Within harmonic transition-state theory on r²SCAN+rVV10//rev-vdW-DF2, the reaction Ru(CH3C(CH)CHC(CH2)CH3)(dmpd)* → Ru(dmpd)* + CH3C(CH)CHC(CH2)CH3* on Ru(10-15) (dmpd: 2,4-dimethylpentadienyl) (remark: the same calculation in rev-vdW-DF2 missed its lab check on barriers; the barrier may be far too high, as the path may not begin at the reactant's lowest pose) is found to have a base-10 logarithm of the forward reaction rate constant in s⁻¹ at 200 °C of 0.6, a base-10 logarithm of the forward reaction rate constant in s⁻¹ at 300 °C of 2.9, a base-10 logarithm of the forward reaction rate constant in s⁻¹ at 400 °C of 4.5 and a log10 of the reverse rate coefficient in s⁻¹ per surface site at 300 °C, for unit coverages of the reacting species of -2.1.

the surface step CCHCH2O* + O* → CCHCHO* + OH* on the (0001) face of cobalt was studied in harmonic transition-state theory on r²SCAN+rVV10//rev-vdW-DF2 (remark: the same calculation in rev-vdW-DF2 missed its lab check on barriers), where its common logarithm of the rate constant of the forward reaction in s⁻¹ per site, at 200 °C and unit coverages equals 2.9, its common logarithm of the rate constant of the forward reaction in s⁻¹ per site, at 300 °C and unit coverages equals 4.7, its common logarithm of the rate constant of the forward reaction in s⁻¹ per site, at 400 °C and unit coverages equals 6.0 and its log10 of the reverse rate coefficient in s⁻¹ per surface site at 300 °C, for unit coverages of the reacting species equals 4.8.

Within harmonic transition-state theory on optB88-vdW//rev-vdW-DF2, CHCHCHCHCH(ads) → CHCHCHCCH(ads) + H(ads) on NiSi(010) (Ni/Si termination, b < a < c) (remark: the same calculation in rev-vdW-DF2 missed its lab check on barriers; the surface itself rearranges) is found to have a base-10 logarithm of the forward reaction rate constant in s⁻¹ at 200 °C of 1.8, a base-10 logarithm of the forward reaction rate constant in s⁻¹ at 300 °C of 3.9 and a base-10 logarithm of the forward reaction rate constant in s⁻¹ at 400 °C of 5.4.

Within harmonic transition-state theory on RPBE//rev-vdW-DF2, the HF(a) → F(a) + H(a) dissociation step on the Si/Ti-terminated Ti5Si3(0001) facet (remark: the program warned about an electronic state) is found to have a base-10 logarithm of the forward reaction rate constant in s⁻¹ at 200 °C of 13.0, a base-10 logarithm of the forward reaction rate constant in s⁻¹ at 300 °C of 12.9, a base-10 logarithm of the forward reaction rate constant in s⁻¹ at 400 °C of 12.9 and a base-10 logarithm of the reactive sticking coefficient at 300 °C of -0.2.